DFT results

- amorphous SiO2 film surface with an areal OH density of 4.1/nm², reaction [C6H5O3P]H* + MoCl5 → [C6H5O3P]MoCl4* + HCl at a full inhibitor layer of phenylphosphonic acid (bound by PhPO3H2 + OH* → PC6H6O3* + H2O; 3.4 per nm²), less one molecule per cell,, 1.45 nm² cell, gas at 10 Pa: transition-state theory on r²SCAN+rVV10 (remark: not checked against measurements; from a constrained structure, not a true saddle; one patch of a glass that a learned potential made; the products lie above the transition state; the slab has a lower form; with estimated vibrations) Arrhenius activation energy at 400 °C, relative to the adsorbed state 1.53 eV, log10 of the frequency factor for reaction of the adsorbed molecule in s⁻¹ at 400 °C 13.2, log10[k(400 °C)/s⁻¹] for the adsorbed precursor state reacting 1.8, log10 of the reaction probability at 400 °C -5.0
- amorphous Si3N4 with surface densities of 4.3 NH2 and 4.3 NH per nm², reaction N-H* + MoO2Cl2 → N-MoO2Cl* + HCl at a full inhibitor layer of CF3C2H4SH (bound by CF3C2H4SH + NH2* → C3H4SF3* + NH3; 3.4 per nm²), less one molecule per cell,, 1.16 nm² cell, gas at 10 Pa: transition-state theory on r²SCAN+rVV10 (remark: not checked against measurements; a lower path may exist; its edge-sharing tetrahedra may be unusually reactive; one patch of a glass that a learned potential made; the reference layer relaxed to a lower form; the slab has a lower form; with estimated vibrations) Arrhenius activation energy at 400 °C, relative to the adsorbed state 1.04 eV, log10 of the frequency factor for reaction of the adsorbed molecule in s⁻¹ at 400 °C 13.2, log10[k(400 °C)/s⁻¹] for the adsorbed precursor state reacting 5.4, log10 of the reverse rate constant in s⁻¹ at 400 °C 11.4, log10 of the reaction probability at 400 °C -6.5